Crystal  Space group  System  Method  Wire-grid PER at 193 nm [dB]  Wire-grid polarizer transmittance at 193 nm [%]
Mg2GeSiN4  Pc, #7  -  Meep, on r2SCAN with the gap of HSE06  9.2  40
La3TiO  Pm-3m, #221  gap: HSE06, wavelength: 193, period: 100, width: 30, height: 150  Meep, on PBEsol  8.0  21